Calculated properties

[r2SCAN+rVV10] RbPuTe2 (space group R-3m): atomic volume = 38.6 Å3/atom